Formula	Space group	System	Functional	Frequency at which the normalised accumulated lattice thermal conductivity reaches 50% [cm-1]	Frequency at which the normalised accumulated lattice thermal conductivity reaches 90% [cm-1]
Cu2CdSiTeSe3	Cm	calculated at 300 K	r2SCAN	25	56
InAlO3	P63/mmc	at 300 K	r2SCAN	86	275
MnFe(PO4)2	Pmn21	at 600 K	r2SCAN+U	68	215
NaTmGeO4	Pnma	calculated at 600 K	r2SCAN	54	151
4H-AlN	P63mc	at 300 K	r2SCAN	202	391
Sc5Ge3	P6_3/mcm	calculated at 600 K	r2SCAN	82	187
ErVO4	I4_1/amd	calculated at 600 K	r2SCAN	66	294
MgIn2O4	P4122	at 300 K	r2SCAN	51	96
MnAlSi	I4mm	calculated at 300 K	r2SCAN	190	326
gamma-Y2Si2O7	-	calculated at 600 K	r2SCAN	70	317
SrNi2F8	C2	calculated at 600 K	r2SCAN+U	57	363
Ag2FeScO4	P-3m1	calculated at 300 K	r2SCAN+U	88	250
BaNbVO6	P3	calculated at 300 K	r2SCAN	50	179
Gd2Be2GeO7	P-42_1m	calculated at 300 K	r2SCAN	50	135
CrTiSbO6	P4_2nm	calculated at 600 K	r2SCAN+U	89	273
BaYSi4N7	P63mc	at 300 K	r2SCAN	73	212
hcp Re	-	calculated at 300 K	r2SCAN	117	149
Ta2Co2AlSb	I-42d	calculated at 300 K	r2SCAN	69	136
CoCrS3	P21/m	at 600 K	r2SCAN	76	184
Zn4MnTe4Se	I-4	at 300 K	r2SCAN+rVV10	29	74
MgNi2F6	P-31m	calculated at 300 K	r2SCAN+U	93	255
beta-Na2S2	-	calculated at 300 K	r2SCAN	75	147
Li2CdSiO4	Pmn2_1	calculated at 600 K	r2SCAN	55	203
BaAl2SnS6	C2/c	at 600 K	r2SCAN+rVV10	36	150